Calculated properties

| crystal | system | method | remark | result |
|---|---|---|---|---|
| one H2S molecule on free-standing monolayer h-BN with a triangular 16-atom hole (ten B and six N) whose 12 rim atoms are replaced by O | the relaxed defect's two sides differ, and one is called the upper, in its physisorption well on the upper side | r2SCAN+rVV10 | - | height of its centre of mass above the sheet's mid-plane 2.62 Å; lateral distance of its centre of mass from the defect's centre 3.09 Å; angle between the line from the molecule's S to the mean of its H and the normal that points away from the sheet 164 degrees; Bader charge of the molecule 0.00 e; shortest distance from the molecule's H to the sheet's O 2.40 Å; shortest distance from the molecule's S to the sheet's O 3.54 Å |
| one H2 molecule on unsupported monolayer 1H-MoSe2 with a single top-side Se vacancy | in its physisorption well on the upper side | r2SCAN+rVV10 | the molecule can also react with the sheet | height of its centre of mass above the sheet's mid-plane 3.84 Å; lateral distance of its centre of mass from the defect's centre 0.02 Å; acute angle between the molecule's axis and the sheet's normal 4 degrees; Bader charge of the molecule -0.01 e; shortest distance from the molecule's H to the sheet's Mo 3.88 Å; shortest distance from the molecule's H to the sheet's Se 3.60 Å |